Simulation summary

Ga1 N1, interstitial Li complexed with a C-for-N substitution by hybrid DFT (HSE06) -> pair binding energy (positive if bound) for Fermi energy at mid-gap 0.68 eV, pair binding energy (positive if bound) for Fermi energy at the conduction band edge 0.68 eV, pair binding energy (positive if bound) for neutral defects 3.09 eV
alpha-quartz SiO2, Sn-for-Si substitution complexed with a N-for-O substitution by hybrid DFT (HSE06) -> pair binding energy (positive if bound) for neutral defects 0.31 eV
alpha-Al2O3, vacancy on the Al sublattice complexed with a Cl-for-O substitution by hybrid DFT (HSE06) (remark: Cl_O–v_Al(+3) can rearrange into a lower defect; Cl_O–v_Al can rearrange into a lower defect; v_Al(+2) can rearrange into a lower defect; the host may rearrange around v_Al(+2); v_Al can rearrange into a lower defect) -> pair binding energy (positive if bound) for (Cl_{O}–V_{Al})^+3 formed from Cl_{O}^+1 + V_{Al}^+2 2.53 eV
diamond cubic Si [Fd-3m], As on Si's site next to Pt on Si's site by hybrid DFT (HSE06) -> pair binding energy (positive if bound) for Fermi energy at the valence band edge 0.08 eV, pair binding energy (positive if bound) for Fermi energy at mid-gap 0.52 eV, pair binding energy (positive if bound) for Fermi energy at the conduction band edge 0.90 eV, pair binding energy (positive if bound) for neutral defects 1.06 eV
monoclinic HfO2, interstitial F complexed with a C-for-O substitution by DFT (r2SCAN) (remark: C_O–F_i(+1) can rearrange into a lower defect; C_O–F_i can rearrange into a lower defect; F_i can rearrange into a lower defect) -> pair binding energy (positive if bound) for (C_{O}–F_{i})^+1 formed from C_{O}^+2 + F_{i}^-1 2.31 eV
zinc-blende CdTe [F-43m], Cl on Te's site next to a vacancy of Te by DFT (r2SCAN) -> pair binding energy (positive if bound) for (Cl_{Te}–V_{Te})^+3 formed from Cl_{Te}^+1 + V_{Te}^+2 -0.52 eV
alpha-SnO [P4/nmm], vacancy on the Sn sublattice complexed with an In-for-Sn substitution by hybrid DFT (HSE06) -> pair binding energy (positive if bound) for (In_{Sn}–V_{Sn})^-1 formed from In_{Sn}^-1 + V_{Sn}^-2 + 2 h⁺ 0.27 eV, pair binding energy (positive if bound) for (In_{Sn}–V_{Sn})^-3 formed from In_{Sn}^-1 + V_{Sn}^-2 -0.29 eV
zinc-blende Si0.5Ge0.5, Sb-for-Si substitution complexed with a P-for-Ge substitution, an ordered alloy by hybrid DFT (HSE06) (remark: P_Ge–Sb_Si(+2) can rearrange into a lower defect) -> pair binding energy (positive if bound) for Fermi energy at the valence band edge -0.53 eV, pair binding energy (positive if bound) for Fermi energy at mid-gap -0.53 eV
Mg1 O1, interstitial H complexed with a B-for-Mg substitution by DFT (r2SCAN) -> pair binding energy (positive if bound) for (B_{Mg}–H_{i})^+2 formed from B_{Mg}^+1 + H_{i}^+1 1.17 eV, pair binding energy (positive if bound) for (B_{Mg}–H_{i})^0 formed from B_{Mg}^+1 + H_{i}^-1 4.30 eV
bixbyite In2O3, interstitial H complexed with a Zr-for-In substitution by DFT (r2SCAN) -> pair binding energy (positive if bound) for (Zr_{In}–H_{i})^+2 formed from Zr_{In}^+1 + H_{i}^+1 -0.33 eV
ordered Hf0.5Zr0.5O2 [Pc], W-for-Hf substitution complexed with a Sr-for-Hf substitution, an ordered alloy by hybrid DFT (HSE06) -> pair binding energy (positive if bound) for (Sr_{Hf}–W_{Hf})^0 formed from Sr_{Hf}^-2 + W_{Hf}^+2 0.89 eV, pair binding energy (positive if bound) for (Sr_{Hf}–W_{Hf})^-1 formed from Sr_{Hf}^-2 + W_{Hf}^+1 0.52 eV, pair binding energy (positive if bound) for (Sr_{Hf}–W_{Hf})^-2 formed from Sr_{Hf}^-2 + W_{Hf}^0 0.05 eV, pair binding energy (positive if bound) for (Sr_{Hf}–W_{Hf})^-3 formed from Sr_{Hf}^-2 + W_{Hf}^-1 -0.14 eV
m-ZrO2, Y-for-Zr substitution complexed with a Hf-for-Zr substitution by hybrid DFT (HSE06) (remark: the host may rearrange around Y_Zr(+1)) -> pair binding energy (positive if bound) for Fermi level at the host's own trapped hole's level 0.01 eV
beta-Si3N4, O-for-N substitution complexed with a Ge-for-Si substitution by DFT (r2SCAN) (remark: the host may rearrange around O_N(-1)) -> pair binding energy (positive if bound) for (Ge_{Si}–O_{N})^-1 formed from Ge_{Si}^0 + O_{N}^-1 2.13 eV
As1 Ga1, Sn-for-Ga substitution complexed with a Ga-on-As antisite defect by DFT (r2SCAN) (remark: Ga_As–Sn_Ga(0) can rearrange into a lower defect) -> pair binding energy (positive if bound) for (Ga_{As}–Sn_{Ga})^0 formed from Ga_{As}^-1 + Sn_{Ga}^+1 0.77 eV
O1 Zn1, Sn-for-Zn substitution complexed with a F-for-O substitution by DFT (r2SCAN) -> pair binding energy (positive if bound) for (F_{O}–Sn_{Zn})^+3 formed from F_{O}^+1 + Sn_{Zn}^+2 -1.17 eV
CuAu-I ordered InGaAs2 [P-4m2], Si on In's site next to a vacancy of In, an ordered alloy by DFT (r2SCAN) (remark: v_In can rearrange into a lower defect) -> pair binding energy (positive if bound) for (Si_{In}–V_{In})^0 formed from Si_{In}^+1 + V_{In}^-1 0.26 eV, pair binding energy (positive if bound) for (Si_{In}–V_{In})^-1 formed from Si_{In}^+1 + V_{In}^-2 0.57 eV